DFT results

Within optB88-vdW//r²SCAN+rVV10, the reaction O-H* + Ru(PhEt)(Et-chd) → O-Ru(PhEt)(Et-chd·H)* (Ru(PhEt)(Et-chd) = (1-ethyl-1,4-cyclohexadiene)(ethylbenzene)ruthenium) on amorphous SiO2 with 4.1 OH per 100 Å² of surface (1.45 nm² of surface per supercell) (remark: r2SCAN+rVV10 missed its lab check on barriers; a higher saddle may lie on the way; a lower path may exist; an approximate top, which may be no true saddle; one patch of a glass that a learned potential made; the adsorbed and transition states count from slightly different forms of the surface; the slab has a lower form) is found to have an activation barrier (from the adsorbed state) of 0.38 eV.